DFT results

Task: estimate the DFT-r2SCAN result for an ordinary bond between two Si atoms near the SiO$_2$/Si(001) boundary in model 3 (1.6 Å into the Si from interface 1, total charge 0, reaction: Si-Si + HCl → Si-Cl + H-Si) (remark: one path at one site in one model; not checked against measurements).
Answer: energy of the reaction-path starting point relative to the neutral site and HCl at infinite separation 0.51 eV and relative energy of the final state (zero: separated neutral site and HCl gas molecule) 0.99 eV